First-principles data

According to rev-vdW-DF2, an isolated Cu adatom on H-covered Si(111) (H bound 1:1 to the top-layer Si atoms) (remark: the same calculation in r2SCAN+rVV10 missed its lab check on barriers; the adatom is metastable, as it's lower once it enters or rearranges the surface) has a lowest hopping diffusion barrier of 0.066 eV.